According to transition-state theory on r2SCAN+rVV10, the reaction SiH3CH3(g) → SiH2CH3* + H* (dissociative adsorption) at the two atoms of one dimer (bare Si and bare Si) on Si(001)-(2×1) with all other surface sites capped by H (A = 2.36 nm² per surface cell) (remark: this method missed its lab check on barriers) has a common logarithm of the barrier-crossing frequency per free site, in s⁻¹, from the gas at 1 Torr and 400 °C of 2.9, a common logarithm of the barrier-crossing frequency per free site, in s⁻¹, from the gas at 1 Torr and 600 °C of 2.6, a common logarithm of the barrier-crossing frequency per free site, in s⁻¹, from the gas at 1 Torr and 800 °C of 2.5, a common logarithm of the barrier-crossing frequency per free site, in s⁻¹, from the gas at 1 Torr and 1000 °C of 2.4, a common logarithm of the rate constant in s⁻¹ for the adsorbed reactant to cross the barrier at 400 °C of 10.3 and a common logarithm of the rate constant in s⁻¹ for the adsorbed reactant to cross the barrier at 600 °C of 10.7.

At the transition-state theory on HSE06-D3(BJ)//r2SCAN+rVV10 level, the reaction O-H* + Si(nPr)Cl3 → O-Si(nPr)Cl2* + HCl (first ligand exchange) on hydroxylated α-cristobalite SiO2(101) with 4.9 single silanols per nm² (A = 1.63 nm² per surface cell) (remark: r2SCAN+rVV10 missed its lab check on barriers; a higher saddle may lie on the way) shows a common logarithm of the barrier-crossing frequency per free site, in s⁻¹, from the gas at 1 Torr and 100 °C of -4.0, a common logarithm of the barrier-crossing frequency per free site, in s⁻¹, from the gas at 1 Torr and 200 °C of -3.4, a common logarithm of the barrier-crossing frequency per free site, in s⁻¹, from the gas at 1 Torr and 300 °C of -3.1, a common logarithm of the barrier-crossing frequency per free site, in s⁻¹, from the gas at 1 Torr and 400 °C of -2.8, a common logarithm of the rate constant in s⁻¹ for the adsorbed reactant to cross the barrier at 100 °C of -0.2 and a common logarithm of the rate constant in s⁻¹ for the adsorbed reactant to cross the barrier at 200 °C of 2.2.